C₂H₄N₄ (Cc) / r2SCAN+rVV10 / mean atoms-in-molecules (AIM) basin volume for C 8.5 Å3 / mean atoms-in-molecules (AIM) basin volume for H 5.4 Å3 / mean atoms-in-molecules (AIM) basin volume for N 13.3 Å3
intermetallic La₂IrPdCu (P4/nmm) / r2SCAN / mean atoms-in-molecules (AIM) basin volume for La 22.3 Å3 / mean atoms-in-molecules (AIM) basin volume for Ir 31.4 Å3 / mean atoms-in-molecules (AIM) basin volume for Pd 25.2 Å3 / mean atoms-in-molecules (AIM) basin volume for Cu 14.9 Å3
titanium iridium telluride (Ti₃IrTe₆) (R3̄) / r2SCAN / mean atoms-in-molecules (AIM) basin volume for Ir 20.0 Å3 / mean atoms-in-molecules (AIM) basin volume for Ti 11.3 Å3 / mean atoms-in-molecules (AIM) basin volume for Te 31.8 Å3
Ca₃La₂O₁₄Sb₃ (C2/m) / r2SCAN / mean atoms-in-molecules (AIM) basin volume for Ca 11.8 Å3 / mean atoms-in-molecules (AIM) basin volume for La 18.2 Å3 / mean atoms-in-molecules (AIM) basin volume for Sb 9.0 Å3 / mean atoms-in-molecules (AIM) basin volume for O 14.5 Å3
LaRu2CP (Cmcm) / r2SCAN / mean atoms-in-molecules (AIM) basin volume for La 18.8 Å3 / mean atoms-in-molecules (AIM) basin volume for Ru 15.9 Å3 / mean atoms-in-molecules (AIM) basin volume for C 11.5 Å3 / mean atoms-in-molecules (AIM) basin volume for P 16.0 Å3
yttrium copper telluride (Y₇Cu₃Te₁₂) (P1) / r2SCAN+rVV10 / mean atoms-in-molecules (AIM) basin volume for Y 16.2 Å3 / mean atoms-in-molecules (AIM) basin volume for Cu 15.8 Å3 / mean atoms-in-molecules (AIM) basin volume for Te 42.7 Å3
intermetallic Y₂ScIr₂ (C2/m) / r2SCAN / mean atoms-in-molecules (AIM) basin volume for Y 16.3 Å3 / mean atoms-in-molecules (AIM) basin volume for Sc 11.4 Å3 / mean atoms-in-molecules (AIM) basin volume for Ir 32.7 Å3
LaO(O2) (Cmcm) / r2SCAN / mean atoms-in-molecules (AIM) basin volume for La 18.2 Å3 / mean atoms-in-molecules (AIM) basin volume for O 11.9 Å3
thorium molybdenum nitride (Th₃MoN₆) (Cmc2₁) / r2SCAN / mean atoms-in-molecules (AIM) basin volume for Th 18.9 Å3 / mean atoms-in-molecules (AIM) basin volume for Mo 12.1 Å3 / mean atoms-in-molecules (AIM) basin volume for N 15.3 Å3
WNi9Si2 (P4/mmm) / r2SCAN / mean atoms-in-molecules (AIM) basin volume for W 13.1 Å3 / mean atoms-in-molecules (AIM) basin volume for Ni 10.5 Å3 / mean atoms-in-molecules (AIM) basin volume for Si 11.2 Å3
strontium hafnium sulfide (SrHf₂S₄) (Cmcm) / r2SCAN / mean atoms-in-molecules (AIM) basin volume for Sr 17.7 Å3 / mean atoms-in-molecules (AIM) basin volume for Hf 13.4 Å3 / mean atoms-in-molecules (AIM) basin volume for S 25.9 Å3
strontium zinc germanide (Sr₂ZnGe₃) (P6₃/mmc) / r2SCAN / mean atoms-in-molecules (AIM) basin volume for Sr 19.9 Å3 / mean atoms-in-molecules (AIM) basin volume for Zn 19.7 Å3 / mean atoms-in-molecules (AIM) basin volume for Ge 29.8 Å3
lanthanum palladium germanide (La₃Pd₇Ge₄) (C2/m) / r2SCAN / mean atoms-in-molecules (AIM) basin volume for La 20.5 Å3 / mean atoms-in-molecules (AIM) basin volume for Pd 19.6 Å3 / mean atoms-in-molecules (AIM) basin volume for Ge 17.5 Å3
intermetallic AgZn₄ (Immm) / r2SCAN / mean atoms-in-molecules (AIM) basin volume for Ag 17.7 Å3 / mean atoms-in-molecules (AIM) basin volume for Zn 14.1 Å3
NaO₅PTe (P1̄) / r2SCAN / mean atoms-in-molecules (AIM) basin volume for Na 8.5 Å3 / mean atoms-in-molecules (AIM) basin volume for P 2.8 Å3 / mean atoms-in-molecules (AIM) basin volume for Te 17.0 Å3 / mean atoms-in-molecules (AIM) basin volume for O 15.6 Å3
B₂CaO₆Te (R3̄) / r2SCAN / mean atoms-in-molecules (AIM) basin volume for Ca 11.9 Å3 / mean atoms-in-molecules (AIM) basin volume for B 1.6 Å3 / mean atoms-in-molecules (AIM) basin volume for Te 13.7 Å3 / mean atoms-in-molecules (AIM) basin volume for O 14.8 Å3
sodium lead technetium chloride (Na₂PbTcCl₈) (P2/m) / r2SCAN+rVV10 / mean atoms-in-molecules (AIM) basin volume for Na 9.3 Å3 / mean atoms-in-molecules (AIM) basin volume for Pb 24.8 Å3 / mean atoms-in-molecules (AIM) basin volume for Tc 12.5 Å3 / mean atoms-in-molecules (AIM) basin volume for Cl 32.0 Å3
intermetallic Sc₂Mn₂Zn₁₅ (R3̄m) / r2SCAN / mean atoms-in-molecules (AIM) basin volume for Sc 13.0 Å3 / mean atoms-in-molecules (AIM) basin volume for Mn 14.2 Å3 / mean atoms-in-molecules (AIM) basin volume for Zn 15.4 Å3
intermetallic Nb₃Mn₂Ru (P4/mmm) / r2SCAN / mean atoms-in-molecules (AIM) basin volume for Nb 13.9 Å3 / mean atoms-in-molecules (AIM) basin volume for Mn 14.2 Å3 / mean atoms-in-molecules (AIM) basin volume for Ru 18.3 Å3
C10H8Br4N2Pt (Pc) / r2SCAN+rVV10 / mean atoms-in-molecules (AIM) basin volume for N 11.5 Å3 / mean atoms-in-molecules (AIM) basin volume for H 5.7 Å3 / mean atoms-in-molecules (AIM) basin volume for Pt 15.1 Å3 / mean atoms-in-molecules (AIM) basin volume for C 10.7 Å3 / mean atoms-in-molecules (AIM) basin volume for Br 36.4 Å3
rubidium hexachlorostannate (Fm3̄m) / r2SCAN+rVV10 / mean atoms-in-molecules (AIM) basin volume for Rb 27.4 Å3 / mean atoms-in-molecules (AIM) basin volume for Sn 12.2 Å3 / mean atoms-in-molecules (AIM) basin volume for Cl 30.7 Å3
MgIn (R-3m) / r2SCAN / mean atoms-in-molecules (AIM) basin volume for Mg 8.6 Å3 / mean atoms-in-molecules (AIM) basin volume for In 38.0 Å3
FO₂W (C2/c) / r2SCAN+U / mean atoms-in-molecules (AIM) basin volume for W 10.0 Å3 / mean atoms-in-molecules (AIM) basin volume for O 15.7 Å3 / mean atoms-in-molecules (AIM) basin volume for F 14.3 Å3
sodium yttrium uranium telluride (Na₃YU₂Te₆) (C2/m) / r2SCAN+rVV10 / mean atoms-in-molecules (AIM) basin volume for Na 10.1 Å3 / mean atoms-in-molecules (AIM) basin volume for Y 16.7 Å3 / mean atoms-in-molecules (AIM) basin volume for U 24.4 Å3 / mean atoms-in-molecules (AIM) basin volume for Te 48.7 Å3